Simulation summary

Ca₃Hg₂As₄ in C2/m, on the lattice of Ca3Zn2As4
functional: LDA
calculated VBM–CBM gap: 0.0 eV

gamma-magnesium hydride in Pbcn
functional: r²SCAN
electron band mass: 0.53 m₀

AlW₅ in C2/m
functional: r2SCAN+D3(BJ)+SOC
calculated VBM–CBM gap: 0.0 eV

Cu₂ZnSiO₂Se₂ in Fmm2, at 8 GPa
functional: optPBE-vdW
calculated VBM–CBM gap: 0.0 eV

β-molybdenum disilicide in P6₂22, -1% uniaxial strain along [11-20]
functional: mTASK
absorption edge at α = 10 μm⁻¹: 1.554 eV
reflectivity at 589 nm: 52.57 %
refractive index at a wavelength of 589 nm: 5.803
extinction coefficient k at 589 nm: 1.631
refractive index at a wavelength of 193 nm: 3.119
extinction coefficient k at 193 nm: 3.461
experimental value: unstrained MoSi2 (I4/mmm): refractive index 4.752 (in the basal plane)

Cs₂FeF₅ in P4/mmm, on the lattice of Rb2FeF5
functional: HSE
largest single-site spin moment (m_max): 4.308 μ_B

HgInBr₄ in P1̄
functional: MACE-MPA-0+D3(BJ) (machine-learned potential)
remark: without LO-TO splitting
highest optical phonon frequency at Γ: 236 cm^-1

HfAgSi₂ in P4/nmm
functional: rev-vdW-DF2
D(E) averaged from about 0.2 eV below to about 0.2 eV above EF: 0.404 states/eV per atom

CaAlCl₅ in C2/c
functional: GGA-PBEsol
remark: doubtful
hole eff. mass (directional harmonic avg.): 1.974 m₀

TaTe₃Se in Ama2
functional: SevenNet-l3i5 (machine-learned potential)
formation energy per atom: -0.4 eV atom⁻¹

Hg₇S₂Te₅ in R3m, at 0.5 GPa
functional: PET-OMAD-S (machine-learned potential)
average volume per atom: 32 Å³/atom

L12 PtNi₃ in Pm3̄m
functional: optB86b-vdW+SOC
D(E) averaged from about 0.2 eV below to about 0.2 eV above EF: 1.713 states/eV per atom
largest single-site spin moment (m_max): 0.621 μ_B
maximum absolute local orbital moment: 0.096 μ_B

CuOF in Pna2₁
functional: HSE06+D3(BJ)
net spin moment: 0.2 Bohr magnetons per atom

Fe₄Co₄SiGe₃ in Pm
functional: r²SCAN
D(E) averaged from about 0.4 eV below to about 0.4 eV above EF: 0.619 states/eV per atom
electron spin polarization in an energy window around EF: -48.43 %
largest single-site spin moment (m_max): 2.850 μ_B

Cd₃Zn₂Se₃TeS in Cm
functional: Stillinger-Weber (force field)
average volume per atom: 26 Å³/atom

silver dithionate (AgSO₃) in P2₁/m
functional: B1WC
calculated VBM–CBM gap: 2.3 eV